## alpha-gallium nitride, iron substitutional on gallium complexed with a nitrogen interstitial, charge -1, spin 3/2, about Cs symmetry, nucleus: Ga with 4 N at 1.89 to 1.96 Å, 3.19 Å from the atom with the most spin, mean of 2 alike
r2SCAN on HSE06 geometries results
nuclear quadrupole coupling constant (NQCC) of gallium-69: -13.8 MHz
net spin within the atom's Voronoi cell: 0.007 electrons

## monoclinic gallium oxide, lithium substitutional on gallium complexed with an oxygen vacancy, charge +1, spin 1/2, on the Ga site with 4 O at a mean 1.84 Å and the O site with 3 Ga at a mean 1.91 Å, about C1 symmetry, nucleus: Ga with 4 O at 1.83 to 1.86 Å, 3.34 Å from the atom with the most spin
r2SCAN on HSE06 geometries results
nuclear quadrupole coupling constant (NQCC) of gallium-69: 16.9 MHz
net spin within the atom's Voronoi cell: -0.002 electrons